First-principles data

Pb2CdSe2Te (Immm), neutral Te-on-Se antisite, 30-atom cell | DFT-LDA | computed gap between filled and empty levels 0.000 eV
RbAg2AuSe2 (C2/m, monoclinic) | HSE06 hybrid DFT | density 5.499 g/cm³ | mean distance to the nearest neighbour 2.683 Å | lattice constant a 10.53 Å | lattice constant b 5.949 Å | lattice constant c 6.328 Å | β of the conventional cell 91.33 °
gadolinium titanate pyrochlore | TASK | largest spin moment on one atom 6.743 μB [measured: ordered moment 1.9 μB (pyrochlore, for Gd, 0.25 K, less ordered Gd sublattice (1/4 of sites), 4-k model, neutron diffraction)]
TiBi2 (Fddd, orthorhombic), (100) facet, film thickness 5.7 Å | PET-MAD-S 1.6 (machine-learned potential) | surface energy 0.62 J/m2
TiTaAl4 (Cmcm), neutral N interstitial, 36-atom cell | HSE06 hybrid DFT | density of states within about 0.4 eV of the Fermi level 0.350 states/eV per atom
TaRhAl2 (P4/mmm), (110) surface, 16.5 Å film | SOGGA (remark: doubtful: it includes the strain energy of another functional's geometry) | surface energy 2.37 J/m2
RbAu3Si (R3, rhombohedral), Pb_Si center, substituted fraction x = 1/7 | DFT (PBEsol) | substitution energy 0.90 eV
Sc3InN4 (Pmmn, orthorhombic), (010) facet, film thickness 11.3 Å | DFT-LDA (remark: doubtful: it includes the strain energy of another functional's geometry) | surface energy 1.44 J/m2